## B₂NP (P6̄m2)
HSE06@PBE results
calculated band gap: 0.68 eV

## Fe₇CoPdNi₅ (P4mm), (001)-plane biaxial strain: -1%
GGA-PBEsol results
strain perpendicular to the (001) plane: 1.138 %

## Na₆MnCl₈ (Fm3̄m)
GGA-PBEsol results
remark: doubtful
orientationally averaged effective hole mass (harmonic average): 3.756 mₑ

## WHfSi₂ (P6̄m2)
GGA-PBE results
remark: without LO-TO splitting
highest Γ-point phonon frequency: 391 1/cm

## ordered Cd₀.₇₅Zn₀.₂₅S (Cmmm)
GGA-PBE results
remark: doubtful: it includes the strain energy of another functional's geometry
formation energy: -0.47 eV/atom

## rock-salt PbTe (Fm-3m), -0.5% biaxial strain in the (110) plane
PBE0@PBE results
calculated smallest direct gap: 1.644 eV
experiment: unstrained PbTe (rocksalt, Fm-3m): smallest direct gap = 0.32 eV (300 K, direct)

## TaSbS₅ (Amm2)
r²SCAN results
remark: doubtful: it includes the strain energy of another functional's geometry
formation energy: -0.27 eV/atom

## Al₂S₃ (R3̄c)
PET-MAD-S 1.6 (machine-learned potential) results
remark: without LO-TO splitting
highest Γ-point phonon frequency: 425 1/cm

## rhombohedral MoS₂
PBE+D3(BJ) results
CBM effective mass: 0.62 mₑ
experiment: MoS2 (P63/mmc): electron mass = 0.85 m_e (approximate, electron-doped surface layer, density of order 1e13 cm-2, ARPES)

## Mg2BrCl3 (P-1)
PBE+D3(BJ) results
volume per atom: 23.3 Å³/atom

## PtPd (P4/mmm), on the lattice of PtAu
GGA-PBE results
elastic stiffness constant C33: 155.6 GPa
elastic stiffness constant C44: 35.14 GPa

## HfSnS₄ (Pmma)
r²SCAN results
volume per atom: 24.9 Å³/atom

## Ti₃AlC (Pm3̄m)
GGA-PBEsol results
volume per atom: 14.2 Å³/atom

## LaAu (Cmcm), under an applied pressure of 2 GPa
WC results
remark: without LO-TO splitting
highest Γ-point phonon frequency: 141 1/cm

## ZrVN₂ (P4/mmm)
GGA-PBEsol results
remark: doubtful
spin polarisation of the electronic states near the Fermi level: 25.57 %
largest local magnetic moment (spin contribution): 0.520 μ_B

## TaSi₂C₃ (P3m1)
rev-vdW-DF2 results
formation energy: 0.53 eV/atom